{"formula": "V6CuAg3", "sg": "Amm2", "xc": "r²SCAN", "volume [Å³ per atom]": 14}
{"formula": "orthorhombic Al3PAs2", "sg": "Cmc2_1", "xc": "r²SCAN", "volume [Å³ per atom]": 22}